r2SCAN+SOC predicts that a (100) slab of Pd3S [Cmcm, #63] (3.7-Å-thick slab) has a work function of 4.29 eV.